DFT results

We ran vdW-DF-C09 on the (0001) surface of RuCo2 [P-3m1] (6.2 Å film) and found that its total magnetic moment per atom is 0.9 μ_B/atom.
We ran PBE+U on Ba₂TiSnO₆ [Fm-3m, No. 225] and found that its theoretical energy gap is 2.7 eV.
We ran PBE0@PBE on InAlO₃ [P6₃/mmc, No. 194] and found that its theoretical Eg (direct) is 5.039 eV.
When GeSb₂S₂Te₂ [R3m, No. 160] is calculated with rev-vdW-DF2, the conduction-band effective mass is 0.19 m_e.